DFT results

With PBEsol on r2SCAN geometries, we obtain for one impact of a neutral 35 eV Ar atom on Mo(110), with half a layer of O in threefold hollows (2×1) (incident along the normal, aimed at a point 0.1 Å from the highest atom, which is O, on a line that passes 0.10 Å from O 1.1 Å above the top and 1.65 Å from Mo at the top, slab at 0 K, at the moment of the greatest force on the projectile) (remark: not checked against measurements; one trajectory, not a mean) a relative potential energy (reference: substrate at rest, projectile far from the surface) of 15.51 eV.